Calculated properties

MnGaGe (P4/nmm, tetragonal) | r2SCAN | N(E) within ~0.2 eV of EF: 0.507 states/eV per atom | spin polarisation of the electronic states near the Fermi level: -24.04 % | maximum spin magnetic moment on a single atom: 3.317 μB [observed: ordered moment 1.66 μB (Cu2Sb type, for Mn, M(I) site)]